Computed values

| Compound | Symmetry | Functional | E_mix (ref. Ti3AlN and Ti3AlC, both Pm-3m) [meV per atom] |
|---|---|---|---|
| Ti9Al3C2N | P-3m1 | PET-OMat-S (machine-learned potential) | -2.296 |